{"compound": "CdZn3S2Te2", "space_group": "P-4m2", "system": "-1.6% biaxial strain in the (001) plane", "method": "HSE06@PBE", "computed electronic band gap [eV]": 1.49}